Simulation summary

[r2SCAN] AlV3O9 (C2/c): density = 2.84 g/cm³, energy above competing phases = 7 meV/atom, cohesive energy = 5.97 eV/atom
[r2SCAN] Heusler Co2MnSn: density = 9.19 g/cm³, energy above competing phases = -19 meV/atom, cohesive energy = 4.12 eV/atom, states at Fermi level = 0.38 per eV per atom
[vdW-DF3-opt2] Tl2O (R-3m): density = 10.09 g/cm³, energy above competing phases = -85 meV/atom [measured: density 10.36 g/cm³ (rhombohedral)]
[r²SCAN+rVV10] Ta2V3Ru (R-3m): density = 11.45 g/cm³, energy above competing phases = -36 meV/atom, cohesive energy = 6.68 eV/atom, states at Fermi level = 0.68 per eV per atom
[r2SCAN] CuGePS (R3m): density = 4.42 g/cm³, energy above competing phases = -13 meV/atom, cohesive energy = 3.82 eV/atom
[r²SCAN+rVV10] Y2C2Te (C2/c): density = 5.48 g/cm³, energy above competing phases = 31 meV/atom, cohesive energy = 6.26 eV/atom, states at Fermi level = 0.21 per eV per atom
[r2SCAN] Mg2IrAl (F-43m): density = 7.15 g/cm³, energy above competing phases = 127 meV/atom, cohesive energy = 3.97 eV/atom, states at Fermi level = 0.39 per eV per atom
[r2SCAN] Ho2Ti2O7 (Fd-3m): density = 7.03 g/cm³, energy above competing phases = 14 meV/atom [measured: density 6940 kg/m³]